| crystal | symmetry | system | theory | remark | result |
|---|---|---|---|---|---|
| ordered GaSb0.75As0.25 | #215 | (1 1 0) face | r2SCAN+rVV10 | - | surface energy 0.69 J/m² |
| Ni3Se8Ta2 | #55 | - | Boltzmann equation in r2SCAN | - | share of the lattice thermal conductivity that is tunnelling between modes at 300 K by the Boltzmann equation in r2SCAN 0.96 %; ratio of the best direction's lattice thermal conductivity to the worst's at 300 K by the Boltzmann equation in r2SCAN 8.18; lattice thermal conductivity in its worst direction at 300 K by the Boltzmann equation in r2SCAN 2.33 W/(m K); mean width of the phonons, as a share of their frequency, at 300 K by the Boltzmann equation in r2SCAN 0.82 %; mean lattice thermal conductivity at 300 K by the Boltzmann equation in r2SCAN 8.38 W/(m K) |
| Ba2Ga7Pd | #115 | - | r2SCAN | - | computed band gap 0.00 eV |
| Ca4Y2Al7Cr2SiO24 | P1 | - | r2SCAN+U | - | shear modulus 97 GPa; Young's modulus 243 GPa |
| KO2Tb | #166 | - | HSE06 | 4f levels left out | computed band gap 5.47 eV |
| CN4Sc5 | #87 | - | r2SCAN | - | volume 11.7 Å³ per atom |
| ilmenite BiNaO3 | - | temperature: 600, carriers: holes, doping: 19 | r2SCAN | - | longitudinal modulus, as AMSET was given it 110 GPa |
| Ba3O9Ta2Zn | #164 | - | r2SCAN+rVV10 | - | energy of formation -3.18 eV per atom |
| MoN2 | #187 | - | r2SCAN | - | density 7.26 g/cm³; energy above competing phases 41 meV/atom; cohesive energy 5.47 eV/atom |
| In2MoO6 | #136 | - | r2SCAN | - | volume 12.3 Å³ per atom |
| RbBiZnTe3 | Cmcm | - | a fit to the RPA's screening (on r2SCAN's bands) | - | inverse range of the screening 1.12 Å⁻¹ |
| LiCd2InTe4 | I-42m | - | r2SCAN's bands fitted to HSE06's (with spin-orbit coupling) | - | band gap of the bands used, in HSE06 with spin-orbit coupling 1.71 eV |
| BaLi2Pt | #160 | - | r2SCAN | - | bulk modulus 32 GPa |
| YInN2 | Pnma | - | HSE06, with r2SCAN's spin-orbit correction | - | computed band gap in the photodiode 1.73 eV |
| NaZn2AlS4 | I-42m | - | r2SCAN+rVV10 | - | lattice thermal conductivity along a at 300 K by the Boltzmann equation in r2SCAN 5.86 W/(m K); lattice thermal conductivity along b at 300 K by the Boltzmann equation in r2SCAN 5.86 W/(m K); lattice thermal conductivity along c at 300 K by the Boltzmann equation in r2SCAN 4.98 W/(m K); free path beyond which half of the heat is carried at 300 K by the Boltzmann equation in r2SCAN 65.7 nm; mean lattice thermal conductivity with one isotope of each element at 300 K by the Boltzmann equation in r2SCAN 5.65 W/(m K); share of the heat-carrying phonons' scattering that is by four-phonon collisions at 300 K by the Boltzmann equation in r2SCAN 13.8 % |
| AsSe4Tl3 | #62 | - | r2SCAN | - | shear modulus 6 GPa; Young's modulus 17 GPa |
| CdNa | #227 | - | r2SCAN | - | resistivity at 300 K of a square wire 8 nm wide in r2SCAN, with any correction for spin-orbit coupling 30.5 μΩ cm; Drude lifetime of the electrons at 300 K in r2SCAN, with any correction for spin-orbit coupling 9.0 fs; phonon-limited resistivity at 77 K by Ziman's formula 3.37 μΩ cm; plasma energy in r2SCAN, with any correction for spin-orbit coupling 6.05 eV; rise of the phonon-limited resistivity with temperature at 300 K in r2SCAN, with any correction for spin-orbit coupling 0.340 % per K; ratio of the highest to the lowest resistivity by direction in r2SCAN, with any correction for spin-orbit coupling 1.00 |
| Tl3Y2 | #83 | - | r2SCAN | - | energy of formation -0.40 eV per atom |
| monoclinic Cu2SiS3 | Cc | (110) surface | r2SCAN+rVV10 | - | surface energy 0.59 J/m² |
| BaO11P2Ta2 | #167 | - | HSE06 | - | net moment 0.00 μB per atom |
| Fe7Ni5 | #65 | - | r2SCAN, for the best-conducting or the mean polarisation | - | energy of the lowest plasmon for the best-conducting or the mean polarisation 12.29 eV |
| AsPdTe | #198 | - | rev-vdW-DF2 | - | energy of formation -0.30 eV per atom |
| CoNbSn | #216 | - | strained cells' stresses (r2SCAN) | - | longitudinal modulus, as AMSET was given it 283 GPa |
| GaO3Sc | #185 | - | DD-RSH-CAM with spin-orbit coupling | - | computed band gap 6.21 eV |
| AlCuSe4Sn | #82 | - | HSE06 | - | highest vibration at Γ, without the longitudinal shift, in HSE06 352 cm⁻¹; strength of the strongest infrared line in HSE06 664 km/mol per formula unit; strength per volume of all the infrared lines in HSE06 8.32 km/mol per Å³; share of the strongest infrared line in the strength of all, in HSE06 45 %; frequency of the strongest infrared line in HSE06 349 cm⁻¹ |
| B2S2O9 | C2 | - | r2SCAN+rVV10 | - | density 2.81 g/cm³; energy above competing phases -56 meV/atom; cohesive energy 5.20 eV/atom |
| LaO2Rb | #166 | - | Boltzmann equation in r2SCAN | - | share of the lattice thermal conductivity that is tunnelling between modes at 300 K by the Boltzmann equation in r2SCAN 3.64 %; ratio of the best direction's lattice thermal conductivity to the worst's at 300 K by the Boltzmann equation in r2SCAN 2.31; lattice thermal conductivity in r2SCAN at 300 K in the worst direction 2.36 W/(m K); mean width of the phonons, as a share of their frequency, at 300 K by the Boltzmann equation in r2SCAN 3.16 %; mean lattice thermal conductivity at 300 K by the Boltzmann equation in r2SCAN 4.42 W/(m K) |
| CuIrLa2 | #11 | (2 0 -1) face | r2SCAN | - | surface energy 0.79 J/m² |
| Al4O7Pb | #15 | - | HSE06 | - | computed band gap 4.98 eV |
| ordered Sc0.25Al0.75N | #38 | - | HSE06 | - | volume 11.4 Å³ per atom |
| BeO4SrZn2 | #121 | temperature: 300, grain: 20 | PBEsol | - | lattice thermal conductivity in its best direction at 300 K by the Boltzmann equation in PBEsol 7.63 W/(m K); mean lattice thermal conductivity with one isotope of each element at 300 K by the Boltzmann equation in PBEsol 6.75 W/(m K); share of the heat-carrying phonons' scattering that is by four-phonon collisions at 300 K by the Boltzmann equation in PBEsol 8.3 %; free path beyond which half of the heat is carried at 300 K by the Boltzmann equation in PBEsol 32.3 nm; lattice thermal conductivity along a at 300 K by the Boltzmann equation in PBEsol 7.63 W/(m K); lattice thermal conductivity along b at 300 K by the Boltzmann equation in PBEsol 7.63 W/(m K) |
| CoNaO3Rb | #15 | - | r2SCAN+U | without scattering by spins | lattice thermal conductivity along a at 300 K by the Boltzmann equation in r2SCAN+U 3.30 W/(m K); lattice thermal conductivity along b at 300 K by the Boltzmann equation in r2SCAN+U 2.41 W/(m K); lattice thermal conductivity along c at 300 K by the Boltzmann equation in r2SCAN+U 6.08 W/(m K); lattice thermal conductivity in its best direction at 300 K by the Boltzmann equation in r2SCAN+U 6.37 W/(m K); mean lattice thermal conductivity with one isotope of each element at 300 K by the Boltzmann equation in r2SCAN+U 3.88 W/(m K) |